Simulation summary

Task: estimate the r²SCAN+rVV10 result for La2AlSb4 in P-4m2.
Answer: occupied Sb 5s band centre relative to E$_{F}$ -9.55 eV, occupation n_5p per Sb atom 3.5 and occupied Sb 5p band centre relative to E$_{F}$ -2.85 eV